chalcopyrite AgAlSe$_2$ / r²SCAN / pressure shift rate of the highest-frequency vibrational mode: 6.7 cm-1/GPa / mode Grüneisen parameter γ(ω$_{max}$): 1.10 / minimum of −∂ln ω$_i$/∂ln V over modes with ω$_i$ ≥ 50 cm-1: 0.4 / bulk modulus B: 59 GPa
Bi1 O3 Sc1 [C2/c] / r²SCAN / pressure shift rate of the highest-frequency vibrational mode: 7.1 cm-1/GPa / mode Grüneisen parameter γ(ω$_{max}$): 1.02 / minimum of −∂ln ω$_i$/∂ln V over modes with ω$_i$ ≥ 50 cm-1: -3.5 / bulk modulus B: 95 GPa
Ga2 O6 Ti7 [C2/m] / r²SCAN / pressure shift rate of the highest-frequency vibrational mode: 4.8 cm-1/GPa / mode Grüneisen parameter γ(ω$_{max}$): 1.25 / minimum of −∂ln ω$_i$/∂ln V over modes with ω$_i$ ≥ 50 cm-1: 1.0 / bulk modulus B: 179 GPa
Ca5 O1 Sb3 [I4/mcm] / r2SCAN+rVV10 / pressure shift rate of the highest-frequency vibrational mode: 7.3 cm-1/GPa / mode Grüneisen parameter γ(ω$_{max}$): 0.75 / minimum of −∂ln ω$_i$/∂ln V over modes with ω$_i$ ≥ 50 cm-1: 0.44 / bulk modulus B: 45 GPa
BaInO3 [Pm-3m] / r²SCAN / pressure shift rate of the highest-frequency vibrational mode: 10.3 cm-1/GPa / mode Grüneisen parameter γ(ω$_{max}$): 2.02 / minimum of −∂ln ω$_i$/∂ln V over modes with ω$_i$ ≥ 50 cm-1: 0.23 / bulk modulus B: 117 GPa
C14 Laves phase HoRe$_2$ / r²SCAN / pressure shift rate of the highest-frequency vibrational mode: 2.7 cm-1/GPa / mode Grüneisen parameter γ(ω$_{max}$): 2.66 / minimum of −∂ln ω$_i$/∂ln V over modes with ω$_i$ ≥ 50 cm-1: 0.0 / bulk modulus B: 219 GPa
As2 Ca1 O6 [P$\bar{3}$1m] / r²SCAN / pressure shift rate of the highest-frequency vibrational mode: 4.8 cm-1/GPa / mode Grüneisen parameter γ(ω$_{max}$): 0.77 / minimum of −∂ln ω$_i$/∂ln V over modes with ω$_i$ ≥ 50 cm-1: 0.29 / bulk modulus B: 122 GPa
antiperovskite Sr$_3$SnO / r2SCAN+rVV10 / pressure shift rate of the highest-frequency vibrational mode: 10.2 cm-1/GPa / mode Grüneisen parameter γ(ω$_{max}$): 1.98 / minimum of −∂ln ω$_i$/∂ln V over modes with ω$_i$ ≥ 50 cm-1: 0.5 / bulk modulus B: 50 GPa